Simulation summary

Calculations on Cr3CoB2 (Fmm2) (no spin) with r2SCAN meta-GGA yield a mean atomic volume of 9.0 A^3/atom.
Calculations on YCuNiS4 (Fmmm) with r2SCAN+rVV10 yield a mean atomic volume of 18.5 A^3/atom.
With r2SCAN meta-GGA, we obtain for Al3C2N (Cm) a mean atomic volume of 11.1 A^3/atom.
Calculations on CaAl2TaS6 (P-1) with r2SCAN+rVV10 yield a mean atomic volume of 21.8 A^3/atom.